First-principles data

When Ga-site Li neighboring an interstitial H atom in wurtzite GaN (charge +1, spin 1, about Cs symmetry, nucleus: Ga with 4 N at 1.93 to 1.95 Å, 1.95 Å from the atom with the most spin, mean of 2 alike, the lower in isotropic coupling's size of 2 such) is calculated with r2SCAN on HSE06 geometries (remark: the isotropic part lacks core polarization; in a test radical the isotropic part was over 25% off the all-electron value), the ⁶⁹Ga isotropic hyperfine coupling is -49.7 MHz and the axial hyperfine coupling constant b of ⁶⁹Ga (with A∥ = a + 2b) is 0.96 MHz. We ran HSE06 on Ga-site Mo in β-Ga$_2$O$_3$ (charge +2, spin 1/2, on the Ga site with 6 O at a mean 2.00 Å, about Cs symmetry, nucleus: Ga with 4 O at 1.81 to 1.89 Å, 3.37 Å from the atom with the most spin, mean of 2 alike) (remark: the isotropic part lacks core polarization) and found that its ⁶⁹Ga isotropic hyperfine coupling is 67.3 MHz and its axial hyperfine coupling constant b of ⁶⁹Ga (with A∥ = a + 2b) is 3.75 MHz.